Calculated properties

[HSE06 ΔSCF on r2SCAN+rVV10 geometries] clean (10-10)-oriented AlN surface, surface Al atom (bonded to 3 N, and to O of the adsorbate; 0.1 Å below the adsorbate-free surface's top heavy atom) beside intact adsorbed iPrOH, θ = 1.08 nm⁻² (remark: its lab check passed, but had no case like this; at best metastable, as a reacted form is lower): Al 2p3/2 CLS relative to the substrate component = 0.62 eV
[HSE06 ΔSCF on r2SCAN+rVV10 geometries] hydroxylated α-Al2O3(0001) surface with 15.3 bridging OH groups per nm², Al atom (in C3H7AlO; bonded to O, and to 3 O of the surface) of the adsorbed product of the step O-H* + O-AlMe(OiPr)* → (O)2Al(OiPr)* + CH4 (earlier: AlMe2(OiPr) monomer binds at O-H and loses Me as CH4), θ = 0.73 nm⁻² (remark: its lab check passed, but had no case like this; the product may have lower forms): Al 2p3/2 CLS relative to the substrate component = 0.18 eV